Task: estimate the r²SCAN result for MgAuZn2 in I4/mmm (on the lattice of MgPdZn2).
Answer: DOS within ~0.2 eV of E$_{F}$ 0.296 states/eV per atom, Fermi-surface average of v$_{F}$ 9.819 10⁵ m/s, Drude plasma energy ħω_p averaged over directions 8.235 eV, Drude ħω_p (ab-plane component) 8.432 eV, ħω_p,c 7.825 eV and direction-averaged ρλ 8.868 10⁻¹⁶ Ω m²

Task: estimate the r2SCAN+rVV10 result for tetragonal GePbCSn in P-4m2, tetragonal.
Answer: DOS within ~0.2 eV of E$_{F}$ 0.173 states/eV per atom

Task: estimate the r2SCAN+SOC result for tetragonal InSn in P4/mmm, tetragonal (+1% uniaxial strain along [100]).
Answer: DOS within ~0.2 eV of E$_{F}$ 0.493 states/eV per atom and Fermi-surface average of v$_{F}$ 11.69 10⁵ m/s

Task: estimate the HSE06 result for trigonal Hf$_{6}$CNO in P312, trigonal (-3% uniaxial strain along [1-100]).
Answer: DOS within ~0.2 eV of E$_{F}$ 0.475 states/eV per atom, energy relative to the unstrained structure 12.71 meV atom⁻¹ and applied uniaxial stress (σ > 0 for tension) -8.739 GPa

Q: What does HSE06 give for trigonal TaWSe$_{3}$Te in P3m1, trigonal (-1.5% biaxial strain in the (0001) plane)?
A: The DOS within ~0.2 eV of E$_{F}$ is 0.435 states/eV per atom.

Q: What does PBEsol give for CsCdBi in P4/nmm (+1.8% shear strain between [100] and [001])?
A: The DOS within ~0.2 eV of E$_{F}$ is 0.132 states/eV per atom, the energy relative to the unstrained structure is 0.171 meV atom⁻¹ and the τ is 0.090 GPa.

Task: estimate the r2SCAN+SOC result for monoclinic CuAu$_{2}$ in C2/m, monoclinic.
Answer: DOS within ~0.2 eV of E$_{F}$ 0.276 states/eV per atom

Task: estimate the PBEsol result for tetragonal Au$_{2}$HgGeTe$_{4}$ in I-42m, tetragonal (+1% uniaxial strain along [100], other dimensions held).
Answer: DOS within ~0.2 eV of E$_{F}$ 0.175 states/eV per atom, energy relative to the unstrained structure 0.627 meV atom⁻¹ and applied uniaxial stress (σ > 0 for tension) 0.647 GPa

Q: What does r²SCAN give for tetragonal Ba$_{2}$AuO$_{4}$ in I4/mmm, tetragonal?
A: The DOS within ~0.2 eV of E$_{F}$ is 0.074 states/eV per atom.

Task: estimate the r²SCAN result for tetragonal VAu in P4/nmm, tetragonal.
Answer: DOS within ~0.2 eV of E$_{F}$ 0.615 states/eV per atom, spin polarisation of the electronic states near the Fermi level 24.11 %, largest on-site spin moment 0.844 μB, Drude plasma energy ħω_p averaged over directions 4.336 eV, Drude ħω_p (ab-plane component) 4.862 eV and ħω_p,c 3.021 eV

Q: What does LDA give for VWAuPt in Pmmm?
A: The DOS within ~0.2 eV of E$_{F}$ is 0.904 states/eV per atom and the Fermi-surface average of v$_{F}$ is 3.285 10⁵ m/s.

Task: estimate the SCAN result for FePtNi in I4mm (+1.6% biaxial strain in the (110) plane).
Answer: DOS within ~0.2 eV of E$_{F}$ 0.683 states/eV per atom, Fermi-surface average of v$_{F}$ 4.708 10⁵ m/s, spin polarisation of the electronic states near the Fermi level -52.84 % and largest on-site spin moment 3.173 μB